DFT results

compound; case; theory; remark; initial-state O 1s binding-energy shift (relative to its element's mean in the defect-free film) [eV]; initial-state O 1s binding-energy shift (relative to the same atom without the defect) [eV]
amorphous In-Ga mixed oxide with a molar In-to-Ga ratio of 1:2; "O atom (bonded to 2 Ga; 1.63 Å from the defect) at interstitial H (charge +1; as a hydroxyl; nearest metals Ga at 2.2 Å, Ga at 2.4 Å, Ga at 2.7 Å, Ga at 2.7 Å and Ga at 2.8 Å)"; r2SCAN; "not checked against measurements; a learned potential made the glass; includes a lasting rearrangement of the glass; without the cell's charged background, about 0.2 eV higher per unit of positive charge; with the core hole its sign may differ"; -0.20; 0.16